Computed values

A Te substitutional on I (site 3 of 3) in Ba4PI5 (P-1) (1 out of 15) was studied in r2SCAN+D3(BJ) (remark: doubtful: it includes the strain energy of another functional's geometry), where its substitution energy equals 2.05 eV.

Within r2SCAN+D3(BJ), P substituting for S (site 1 of 2) in Pt2SSe2Te (Cm) (1 in 6) is found to have a substitution energy of 0.42 eV.

Within GGA-PBEsol, a Hf substitutional on Ta in TaO2F (Imma) (1 out of 8) is found to have a substitution energy of 0.81 eV.

Ga substituting for Sn in a sheet of HfMoSn2Se8 (1 in 6) was studied in MS1 (remark: doubtful: it includes the strain energy of another functional's geometry), where its substitution energy equals -0.01 eV.

Al substituting for Ga (site 2 of 2) in In2GeGa2Te5 (Cm) (1 in 6) was studied in GGA-PBEsol, where its substitution energy equals -0.21 eV.

Within GGA-PBEsol, a Sn substitutional on Al in HfRuCoAl (F-43m) (1 out of 8) is found to have a substitution energy of 0.86 eV.

Sb substituting for Te (site 5 of 5) in Zr4SnSe5Te5 (P3m1) (1 in 15) was studied in rVV10, where its substitution energy equals 1.43 eV.

Within HSE, Sn substituting for P in LiHAlPO5 (P-1) (1 in 4) is found to have a substitution energy of 7.36 eV.

C substituting for N in Ti2InN (R3m) (1 in 7) was studied in r²SCAN, where its substitution energy equals 1.42 eV.

Within HSE, Se substituting for Cl in Rb4AuI2Cl (P2/m) (1 in 4) is found to have a substitution energy of 2.99 eV.

Sn substituting for In (5-fold site) in Ba2Mg4In3Ga (C222) (1 in 9) was studied in r²SCAN, where its substitution energy equals -0.71 eV.

Within r²SCAN, a P substitutional on N in Ti7GaN2 (Fm-3m) (1 out of 8) is found to have a substitution energy of 3.68 eV.

Within HSE, Au substituting for Cu (site 2 of 3) in Ca2MgCu4Ga3 (C222) (1 in 12) is found to have a substitution energy of -0.60 eV.

An I substitutional on Te (5-fold site) in Ba2SnTe3 (P-1) (1 out of 18) was studied in MACE-MPA-0 (machine-learned potential), where its substitution energy equals -0.48 eV.

Within r²SCAN, a Pb substitutional on Pd in FePtPdCu (I-4m2) (1 out of 8) is found to have a substitution energy of 1.84 eV.

Within PET-OMat-S (machine-learned potential), an Au substitutional on Ni (site 2 of 3) in CoNi5 (Cmmm) (1 out of 30) is found to have a substitution energy of 0.64 eV.

Within GGA-PBEsol, a Hg substitutional on Al (3-fold site) in Ga2Al2N3P (R3m) (1 out of 8) is found to have a substitution energy of 2.71 eV.

Within r2SCAN+SOC, an As substitutional on S in Cu2GeS2Te (Imm2) (1 out of 10) (remark: doubtful: it includes the strain energy of another functional's geometry) is found to have a substitution energy of 1.21 eV.

Within r2SCAN+SOC, a Ba substitutional on Ca (4-fold site) in Ca4PdN2 (Cmcm) (1 out of 16) (remark: doubtful: it includes the strain energy of another functional's geometry) is found to have a substitution energy of 0.70 eV.

Within PET-OMat-S (machine-learned potential), Mo substituting for Nb in CrTi2NbN4 (P2/m) (1 in 4) is found to have a substitution energy of 1.25 eV.

Within r2SCAN+SOC, an As substitutional on Pd in TaPd (P4/nmm) (1 out of 16) (remark: doubtful: it includes the strain energy of another functional's geometry) is found to have a substitution energy of 0.61 eV.

A Cr substitutional on Fe in FeCo2Ga (Fm-3m) (1 out of 8) was studied in r²SCAN, where its substitution energy equals 0.87 eV.

Within r²SCAN, In substituting for Sn (next to 6 Se) in Sn2Ge2S3Se5 (P3m1) (1 in 6) (remark: doubtful: it includes the strain energy of another functional's geometry) is found to have a substitution energy of 0.29 eV.

Within DFT-LDA, a Cl substitutional on F in K3H2F (I4/mmm) (1 out of 9) (remark: doubtful: it includes the strain energy of another functional's geometry) is found to have a substitution energy of 1.74 eV.